Compound  Case  Functional  Remark  C 1s binding energy shift relative to C bonded to 3 H and C in gas-phase diethylzinc, after adding the work function of the adsorbate-free surface [eV]
Ru(0001), with a quarter layer of O in hcp hollows (2×2)  C atom (in C2H5; bonded to 3 H and C) of the adsorbed product of the step ZnEt2 → ZnEt* + Et*, coverage 0.99 per nm²  PBEsol ΔSCF on r2SCAN+rVV10 geometries  not checked against measurements; the product may have lower forms  -0.79